Task: estimate the RPBE//rev-vdW-DF2 result for the formation of HCO* and OH* from HCOOH* on molybdenum (321) precovered with (CH3)3CN at an areal density of 3.0 × 10¹⁴ cm⁻² (1.67 nm² cell) (remark: the layer has a lower arrangement that the search missed; counts from the reactant's rearranged layer; the top may be too high, as its layer is in a higher form than the reactant's; the search may have missed a lower arrangement of the layer; any barrier to entering the layer is left out).
Answer: energy of the transition state relative to the gas-phase reactant 0.39 eV

Task: estimate the RPBE//rev-vdW-DF2 result for splitting of BH2OC(CH3)(CHC(CH3)(O))* on Ir(100) into co-product adsorbates acetylacetonate (acac*) and BH2* (acac: acetylacetonate) (remark: the barrier may be far too high, as the path may not begin at the reactant's lowest pose; a reactant or product has no intact minimum; further bonds break past the saddle).
Answer: energy of the transition state relative to the gas-phase reactant 0.85 eV

Q: What does RPBE//rev-vdW-DF2 give for the reaction Ru(EtCp)(dmpd)* → Ru(CH3C(CH)CHC(CH2)CH3)(EtCp)* + H* on Ru(10-15) precovered with 11.8 H per nm² (1.69 nm² cell, dmpd: 2,4-dimethylpentadienyl)?
A: The energy of the transition state relative to the gas-phase reactant is 0.30 eV and the energy of the transition state less that on the clean surface, both relative to the gas is 1.46 eV.